[DFT (r2SCAN)] orthorhombic IrRhFe₃ (#63): nearest neighbours (Fe–Fe) = 2.52 Å, nearest neighbours (Fe–Ir) = 2.59 Å, nearest neighbours (Fe–Rh) = 2.59 Å
[r2SCAN+rVV10] hexagonal Zr₂Cs₃I₉ (#194): nearest neighbours (Zr–I) = 2.89 Å, nearest neighbours (Cs–I) = 3.95 Å